Computed values

When CaMg12 (I4/mmm, no. 139) is calculated with r2SCAN meta-GGA, the modulus of elasticity in shear is 25 GPa and the Young's modulus of elasticity is 60 GPa. We ran r2SCAN meta-GGA on MgV4O10 (P-1) and found that its modulus of elasticity in shear is 51 GPa and its Young's modulus of elasticity is 125 GPa. We ran r2SCAN meta-GGA on TaWB (Cmcm, no. 63) and found that its modulus of elasticity in shear is 167 GPa and its Young's modulus of elasticity is 421 GPa. We ran r2SCAN meta-GGA on BaSm2Mo4O16 (C2/c, no. 15) and found that its modulus of elasticity in shear is 29 GPa and its Young's modulus of elasticity is 74 GPa. We ran DFT (PBEsol) on Pt5AgSi (P4/mmm, no. 123) and found that its modulus of elasticity in shear is 67 GPa and its Young's modulus of elasticity is 184 GPa. When Hf15MoO32 (P1, no. 1) is calculated with r2SCAN meta-GGA, the modulus of elasticity in shear is 104 GPa and the Young's modulus of elasticity is 267 GPa. When BiRuTe (P2_1/c, no. 14) is calculated with r2SCAN+rVV10, the modulus of elasticity in shear is 71 GPa and the Young's modulus of elasticity is 176 GPa. We ran DFT (PBEsol) on TiTa3C4 (Pm-3m, no. 221) and found that its modulus of elasticity in shear is 234 GPa and its Young's modulus of elasticity is 568 GPa.